DFT results

Task: estimate the DFT-LDA result for Nb₂SnTe₆ [C2/m].
Answer: average DOS within approximately ±0.2 eV of the Fermi level 0.525 states/eV per atom

Q: What does vdW-DF3-opt2 give for Ca3MgO12 [C2]?
A: The average electron effective mass is 1.88 m₀.

Q: What does OFR2 give for PtAg3 [I4/mmm]?
A: The average DOS within approximately ±0.2 eV of the Fermi level is 0.289 states/eV per atom and the avg. Fermi velocity vF is 9.318 10⁵ m/s.

Q: What does DFT (PBEsol) give for NiReS₄ [Cmmm]?
A: The average DOS within approximately ±0.2 eV of the Fermi level is 0.718 states/eV per atom.

In experiments on Ni2B (I4/mcm), the band gap is 0 eV (metallic, no gap).
Q: What does r2SCAN+SOC give for Ni₂B (dinickel boride) [P6₃/mmc]?
A: The calculated VBM–CBM gap is 0.00 eV.

Q: What does WC give for ordered CaCuCrTe₀.₅S₂.₅ [Pm] (remark: doubtful: it includes the strain energy of another functional's geometry)?
A: The ΔEf is -1.01 eV/atom.

Task: estimate the DFT (PBEsol) result for La2Pd2Ag [Cmmm] (-3% biaxial strain in the (001) plane).
Answer: average DOS within approximately ±0.2 eV of the Fermi level 0.683 states/eV per atom, total energy per atom referenced to zero strain 16.90 meV per atom and average in-plane normal stress (+ tensile, − compressive) -3.882 GPa

Task: estimate the rVV10 result for FePt₂Pd [Pmmm].
Answer: net magnetization 0.96 Bohr magnetons per atom